Calculated properties

1. K3AuGe4 (#59), (1 0 0) slab, 13.1 Å film: DFT (r2SCAN) CBM depth below vacuum 2.37 eV
2. Rb2LiInCl6 (#166): DFT-PBEsol calculated E_gap 3.34 eV